Simulation summary

When the (001) surface of C3H8Cl5N2NaO2Os (P-1) (ending in H over C, H, half a plane of C, half a plane of H, half a plane of C, N, N and H, from the bulk band edges) is calculated with hybrid DFT (HSE06), the ionization potential is 4.94 eV. We ran r2SCAN+U on the Sr₂NiUO₆(001) surface (P2₁/c) (terminated by 2 O, with NiU beneath, from the bulk band edges) and found that its ionization potential is 4.41 eV. We ran hybrid DFT (HSE06) on the Sr₆YRh(BO₃)₆(10-11) surface (R-3) (terminated by a half-occupied layer of YO₂, with B beneath, from the bulk band edges) and found that its ionization potential is 6.03 eV. We ran hybrid DFT (HSE06) on the Y₄Zr₃O₁₂(10-2) surface (P1) (terminated by 2 O, with 4 O beneath, from the bulk band edges) and found that its ionization potential is 7.30 eV. When the La₃BiO₇(001) surface (Cmcm) (terminated by 2 O, with LaBi beneath, from the bulk band edges) is calculated with hybrid DFT (HSE06), the ionization potential is 6.51 eV. When the ordered Sc₀.₁₂₅Ga₀.₈₇₅N(001) surface (Cm) (Ga₂N₂-terminated, with Ga₂N₂ and Ga₂N₂ beneath, from the bulk band edges) is calculated with hybrid DFT (HSE06), the ionization potential is 6.74 eV. When the Bi₂MoO₆(110) surface (Cmce) (O-terminated, with Bi, O and MoO₂ beneath, from the bulk band edges) is calculated with DFT (r2SCAN), the ionization potential is 7.00 eV. We ran DFT (r2SCAN) on the In₂Nb₃F₉(110) surface (C2/m) (InF-terminated, with F beneath, from the bulk band edges) and found that its ionization potential is 4.42 eV. When the ordered CuGa₀.₅Al₀.₅Te₂(001) surface (I-42m) (terminated by a half-occupied layer of Cu, with 2 Te beneath, from the bulk band edges) is calculated with r2SCAN+rVV10, the ionization potential is 4.53 eV. We ran hybrid DFT (HSE06) on the Sr₃CuPtO₆(11-1) surface (C2/c) (Sr-terminated, with Sr and 2 O beneath, from the bulk band edges) and found that its ionization potential is 3.90 eV. We ran hybrid DFT (HSE06) on the (11-23) surface of CaMg3(CO3)4 (R32) (ending in O over 2 O, O and Ca, from the bulk band edges) and found that its ionization potential is 7.90 eV. When the (101) surface of LaSeCl (Pnma) (ending in Cl over La, from the bulk band edges) is calculated with hybrid DFT (HSE06), the ionization potential is 6.03 eV. We ran hybrid DFT (HSE06) on the Hf₃N₄(001) surface (C2/m) (N-terminated, with Hf beneath, from the bulk band edges) and found that its ionization potential is 5.77 eV. When the CuAlSeS(101) surface (I2₁2₁2₁) (Cu-terminated, with Se beneath, from the bulk band edges) is calculated with DFT (r2SCAN), the ionization potential is 5.27 eV. When the SrCrF₄(001) surface (I4/mcm) (terminated by a half-occupied layer of Cr, with 2 F beneath, from the bulk band edges) is calculated with hybrid DFT (HSE06), the ionization potential is 6.17 eV. When the ordered CdTe₀.₈S₀.₂(01-120) surface (R3m) (Cd₅Te₄S-terminated, with Cd₅Te₄S beneath, from the bulk band edges) is calculated with r2SCAN+rVV10, the ionization potential is 5.40 eV. When the GaMo₄Te₄Se₄(111) surface (F-43m) (Mo-terminated, with 3 Se beneath, from the bulk band edges) is calculated with hybrid DFT (HSE06), the ionization potential is 3.86 eV. We ran hybrid DFT (HSE06) on the C₂₆H₂₂Bi₂Br₆S₄(-113) surface (P-1) (terminated by Br (out of H₄Br), with H, H₂S, 4 H (out of H₄Br) and 2 C beneath, from the bulk band edges) and found that its ionization potential is 6.14 eV. We ran r2SCAN+U on the CaV₂O₄(001) surface (C222₁) (CaO-terminated, with O beneath, from the bulk band edges) and found that its ionization potential is 2.82 eV. When the delafossite AgScO₂(01-12) surface (R-3m) (O-terminated, with AgSc beneath, from the bulk band edges) is calculated with DFT (r2SCAN), the ionization potential is 5.56 eV. We ran DFT (r2SCAN) on the ordered FeSe₁.₅S₀.₅(001) surface (Pm) (Se-terminated, with Fe and Se beneath, from the bulk band edges) and found that its ionization potential is 5.02 eV. We ran DFT (r2SCAN) on the RbSb₂(PO₄)(SO₄)₂(010) surface (P-1) (terminated by a half-occupied layer of O, with a half-occupied layer of O and OS beneath, from the bulk band edges) and found that its ionization potential is 7.78 eV. When the (110) surface of AgNi(CO3)2 (C2/c) (ending in half a plane of O over half a plane of O and C, from the bulk band edges) is calculated with r2SCAN+U, the ionization potential is 7.02 eV. We ran hybrid DFT (HSE06) on the LiBS₂O₈(010) surface (Pc) (terminated by a half-occupied layer of O, with O, O, LiO, S, S, B, O, O, O, O, O, O, O, O, B, S, S, LiO, O, O, 2 O and O beneath, from the bulk band edges) and found that its ionization potential is 10.56 eV.